{"formula": "CsGeBrF2", "sg": "P21/m, #11", "xc": "r²SCAN+rVV10", "electron density-of-states effective mass [m₀]": 4.3, "effective density of states for electrons at T = 300 K [cm^-3]": 2.2e+20, "energy separation between the two lowest conduction bands [eV]": 0.00, "hole mass [m₀]": 1.5, "hole density-of-states effective mass [m₀]": 6.6, "300 K effective density of valence-band states NV [cm^-3]": 4.2e+20}
{"formula": "Co2NiRh5", "sg": "I4/mmm", "xc": "r²SCAN", "electronic DOS at the Fermi energy [per eV per atom]": 0.86}
{"formula": "GeB2O5", "sg": "P1", "xc": "r²SCAN+rVV10", "elastic constant C11 [GPa]": 82.6, "elastic constant C12 [GPa]": 23.4, "elastic constant C13 [GPa]": 5.5, "elastic constant C22 [GPa]": 167, "elastic constant C23 [GPa]": 14.6, "elastic constant C33 [GPa]": 25.9}
{"formula": "ScCo2SiC", "sg": "Cmcm", "xc": "r²SCAN", "absorption cross section per unit volume of a small sphere in water from 400 to 700 nm [μm²/μm³]": 13, "absorption cross section per unit volume of a small sphere in water from 700 to 1350 nm [μm²/μm³]": 4.4}
{"formula": "C10H28Cl4P4Si", "sg": "P-1, #2", "xc": "r²SCAN+rVV10", "bulk modulus B0 [GPa]": 11}
{"formula": "Fr2RbCuF6", "sg": "Fm-3m, #225", "xc": "r²SCAN", "fluorine electric field gradient (Vzz) [×10²¹ V/m²]": 12.1, "asymmetry parameter of the electric field gradient at F": 0.00}
{"formula": "Zr2TiPdN", "sg": "P4/mmm, #123", "xc": "r²SCAN", "interband ε2 at 3 eV": 10, "interband ε2 at 5 eV": 8.3}
{"formula": "ordered Sr2.5Ca0.5AlO4F", "sg": "Fmm2, #42", "xc": "r²SCAN", "V/N [A^3/atom]": 14}
{"formula": "TiPtGa2", "sg": "Cmcm, #63", "xc": "r²SCAN", "titanium electric field gradient (Vzz) [×10²¹ V/m²]": 1.46, "asymmetry parameter of the electric field gradient at Ti": 0.08, "Ti NQCC (absolute value) [MHz]": 8.73, "Ti NQR frequency ν_NQR (highest line) [MHz]": 1.87, "gallium electric field gradient (Vzz) [×10²¹ V/m²]": 2.60, "asymmetry parameter of the electric field gradient at Ga": 0.73}
{"formula": "Pd5AlSe", "sg": "P4/mmm, #123", "xc": "r²SCAN", "width of the photon-energy range with hyperbolic dispersion [eV]": 0.00, "mean imaginary part of the interband dielectric function from 800 to 2500 nm": 43}
{"formula": "Ag3Mn4ZrO12", "sg": "Im-3, #204", "xc": "r²SCAN+U", "perceptual lightness L*": 62, "colour parameter a*": -3, "colour coordinate b*": 1, "C* value in CIELAB color space": 3}
{"formula": "Hf2ZnC", "sg": "R3m", "xc": "r²SCAN", "Bader partial charge averaged over Hf sites [e]": 1.59, "Bader partial charge averaged over Zn sites [e]": -0.92, "Bader partial charge averaged over C sites [e]": -2.26}
{"formula": "Zr3VPt12", "sg": "P4/mmm, #123", "xc": "r²SCAN", "E_f [eV/atom]": -1.0}
{"formula": "RbNiScCl6", "sg": "P312", "xc": "r²SCAN+U+rVV10", "300 K effective density of valence-band states NV [cm^-3]": 4.5e+20, "ΔE to next VB (same spin) [eV]": 0.00, "magnitude of the VBM offset between spin channels [eV]": 0.27}
{"formula": "HAsO2", "sg": "Pna21, #33", "xc": "r²SCAN+rVV10", "electron density-of-states effective mass [m₀]": 2.9, "effective density of states for electrons at T = 300 K [cm^-3]": 1.2e+20, "energy separation between the two lowest conduction bands [eV]": 0.33, "hole mass [m₀]": 1.9, "hole density-of-states effective mass [m₀]": 1.9, "300 K effective density of valence-band states NV [cm^-3]": 6.8e+19}
{"formula": "Cs6TlAs3", "sg": "P21/m, #11", "xc": "r²SCAN+rVV10", "Bader partial charge averaged over Cs sites [e]": 0.67, "Bader partial charge averaged over Tl sites [e]": 0.09, "Bader partial charge averaged over As sites [e]": -1.37}
{"formula": "Co2Ti3Sb(PO4)6", "sg": "P1", "xc": "r²SCAN+U", "spin splitting between the valence band edges [eV]": 1.14, "conduction band edge splitting ΔEc between spin channels [eV]": 0.00}
{"formula": "In7Ga4", "sg": "P-6m2", "xc": "r²SCAN", "absorption cross section per unit volume of a small sphere in water from 400 to 700 nm [μm²/μm³]": 5.1, "absorption cross section per unit volume of a small sphere in water from 700 to 1350 nm [μm²/μm³]": 1.2}
{"formula": "RbFeRuCl6", "sg": "C2, #5", "xc": "r²SCAN+U+rVV10", "hole eff. mass (b direction) [m₀]": 5.9, "hole effective mass at 2° from [10−1] [m₀]": 12, "hole effective mass at 7° from [101] [m₀]": 22}
{"formula": "KSrNb2O6F", "sg": "Immm, #71", "xc": "r²SCAN", "electron density-of-states effective mass [m₀]": 1.6, "effective density of states for electrons at T = 300 K [cm^-3]": 4.9e+19, "energy separation between the two lowest conduction bands [eV]": 0.02, "hole mass [m₀]": 1.5, "hole density-of-states effective mass [m₀]": 2.6, "300 K effective density of valence-band states NV [cm^-3]": 1.1e+20}
{"formula": "La4GdSe5", "sg": "R-3m, #166", "xc": "r²SCAN+rVV10", "electronic DOS at the Fermi energy [per eV per atom]": 0.58}
{"formula": "Ni4GaSi", "sg": "Pmc21", "xc": "r²SCAN", "gallium electric field gradient (Vzz) [×10²¹ V/m²]": 4.60, "asymmetry parameter of the electric field gradient at Ga": 0.09, "Ga NQCC (absolute value) [MHz]": 19.0, "Ga NQR frequency ν_NQR (highest line) [MHz]": 9.51, "silicon electric field gradient (Vzz) [×10²¹ V/m²]": 3.03, "asymmetry parameter of the electric field gradient at Si": 0.04}
{"formula": "Sc3Ni2Sn4", "sg": "C2/m, #12", "xc": "r²SCAN", "Sc 3d PDOS per atom integrated over occupied states": 1.9, "mean energy of the filled scandium 3d states measured from the Fermi level [eV]": -1.87, "Ni 3d PDOS per atom integrated over occupied states": 8.9, "mean energy of the filled nickel 3d states measured from the Fermi level [eV]": -1.95, "Sn 5s PDOS per atom integrated over occupied states": 1.4, "mean energy of the filled tin 5s states measured from the Fermi level [eV]": -7.85}
{"formula": "Pt2SnSe6", "sg": "C2/m, #12", "xc": "r²SCAN+rVV10", "me* (16° from [101]) [m₀]": 0.36, "me* (8° from [10−1]) [m₀]": 0.54, "electron effective mass along b [m₀]": 0.63}
{"formula": "Y2SiBr2", "sg": "P-3m1, #164", "xc": "r²SCAN+rVV10", "V/N [A^3/atom]": 29}
{"formula": "Li2CaCdSb2", "sg": "Pmc21", "xc": "r²SCAN", "calcium electric field gradient (Vzz) [×10²¹ V/m²]": -0.52, "asymmetry parameter of the electric field gradient at Ca": 0.88, "Ca NQCC (absolute value) [MHz]": 0.512, "Ca NQR frequency ν_NQR (highest line) [MHz]": 0.101, "cadmium electric field gradient (Vzz) [×10²¹ V/m²]": 5.40, "asymmetry parameter of the electric field gradient at Cd": 0.85}
{"formula": "Ti5ZnIn4", "sg": "P4/mmm, #123", "xc": "r²SCAN", "plasma energy [eV]": 3.49, "RMS Fermi velocity [×10⁵ m/s]": 4.15, "ρλ [×10⁻¹⁶ Ω m²]": 17.8, "minimum plasma frequency [eV]": 1.61, "maximum plasma frequency [eV]": 4.12, "ρ × λ (best axis) [×10⁻¹⁶ Ω m²]": 12.7}
{"formula": "C24H24FeN6O2Se2", "sg": "P-1, #2", "xc": "r²SCAN+rVV10", "magnetization [T]": 0.076}
{"formula": "Y3Ag2Al3", "sg": "Cmcm", "xc": "r²SCAN", "bulk modulus B0 [GPa]": 77}
{"formula": "RhMoO4", "sg": "I41md, #109", "xc": "r²SCAN+U", "⟨μ_spin(Mo)⟩ including induced moments [Bohr magnetons]": 1}
{"formula": "Pb2VBr6", "sg": "R-3, #148", "xc": "HSE", "calculated direct band gap [eV]": 2.71, "bandgap calculated with spin–orbit coupling (SOC) [eV]": 2.15}
{"formula": "Na3Sr(O2)4", "sg": "Fmmm, #69", "xc": "r²SCAN", "electronic DOS at the Fermi energy [per eV per atom]": 0.54}